First-principles data

Task: estimate the optB88-vdW//rev-vdW-DF2 result for CH3CH* → CH3* + CH* on Hf/N-terminated HfN(100) (remark: not checked against measurements).
Answer: reaction energy for separately adsorbed reactants and products 0.26 eV

Q: What does RPBE//r2SCAN+rVV10 give for the reaction Ge2H5* + H* → GeH2* + GeH4(g) (elimination from an adsorbed fragment; the group's GeH3 leaves with the other site's H, and its Ge atom bonds to that site) at the two atoms of one dimer (Ge-Ge2H5 and Ge-H) on Si(001) 2x1 (rest of the surface covered with H) (2.36 nm² cell) (remark: not checked against measurements; other bonds change too)?
A: The reaction energy ΔE with the products at infinite separation is 1.16 eV, the ΔEr to the adsorbed state, before desorption is 1.36 eV and the ΔE_des (gaseous product) is -0.19 eV.

Q: What does optB88-vdW//rev-vdW-DF2 give for the reaction RhCl(PF3)* → RhCl* + PF3* on Rh(100) (remark: this method puts whole depositions too far uphill)?
A: The reaction energy for separately adsorbed reactants and products is -0.12 eV.

Q: What does r2SCAN+rVV10//rev-vdW-DF2 give for the step HCOOH* → HCOO* + H* on hfac-precovered Ir(111) (1.9 hfac/nm²) (1.61 nm² cell, hfac: hexafluoroacetylacetonate) (remark: not checked against measurements)?
A: The reaction energy for separately adsorbed reactants and products is -0.75 eV.

Task: estimate the r2SCAN+rVV10 result for the etch step (*NH)(*O)SiF2 + HCl(g) → (*NH)SiClF2 + *OH (HCl breaking the Si-O back bond; once the site has reacted with 1 HF) on Si2N2O (amorphous, surface groups per nm²: 1.7 NH2, 3.4 OH, 3.4 NH) (at the Si that starts bonded to F at 1.58, F at 1.60, O at 1.62 and N at 1.68 Å, whose 1.62 Å bond breaks, 1.18 nm² cell) (remark: not checked against measurements; its edge-sharing tetrahedra may be unusually reactive; one patch of a glass that a learned potential made; one site of one small amorphous model; the surface is metastable, as it has a lower form).
Answer: energy of the product state with respect to the non-interacting reactants 0.11 eV

Q: What does RPBE//rev-vdW-DF2 give for the reaction SiCl4* → SiCl3* + Cl* on Si-terminated NiSi2(111) precovered with 13.0 Si per nm² (1.15 nm² cell) (remark: not checked against measurements; the surface itself rearranges)?
A: The reaction energy for separately adsorbed reactants and products is -0.99 eV.

Task: estimate the HSE06-D3(BJ)//r2SCAN+rVV10 with a ωB97M-V cluster correction result for the etch step (*Si)2SnF2 → the surface without it + SnF2(g) (SnF2 leaving; once the site has reacted with 1 F2; Sn in place of the reacting Si atom) on Si(100)-(2×1), with one F on each dimer atom (1.18 nm² cell) (remark: r2SCAN+rVV10 missed its lab check on desorption).
Answer: energy of reaction to form the isolated products 2.21 eV

Task: estimate the optB88-vdW//rev-vdW-DF2 result for the reaction CH3CH2CH2* → CH3CHCH2* + H* on Co/Si-terminated CoSi2(110) (remark: not checked against measurements).
Answer: reaction energy for separately adsorbed reactants and products -0.08 eV